{"formula": "C6H8N2O2Se", "sg": "P2_1/c, monoclinic", "xc": "rVV10", "electron effective mass m* [m_0]": 1.27}